Simulation summary

formula & system & theory & remark & E$_{TS}$(covered) − E$_{TS}$(clean), both relative to the gas phase [eV] \\
\hline
loss of one O atom from adsorbed HCOOH to the Mo(110) surface, leaving CHOH* and O*, at a fluorine precoverage of 7.1 atoms per nm² & simulation cell of 1.12 nm² in the surface plane & optB88-vdW//rev-vdW-DF2 & the same calculation in rev-vdW-DF2 missed its lab check on clean surfaces' barriers; the barrier may be too high, as the path starts above the reactants' lowest state; the layer rearranges into a higher form than its reference, and a lower one may exist & 0.46 \\
loss of one O atom from adsorbed RuO$_4$ to the Ru(0001) surface, leaving RuO$_3$* and O*, at a silicon precoverage of 11.8 atoms per nm² & simulation cell of 1.02 nm² in the surface plane & rev-vdW-DF2 & this method missed its lab check on clean surfaces' barriers; the layer has a lower arrangement that the search missed; the barrier may be too high, as the path starts above the reactants' lowest state; the saddle has no imaginary mode on a rigid slab; the surface itself rearranges; the layer rearranges into a lower form than its reference; the clean surface's value is doubtful & -3.67 \\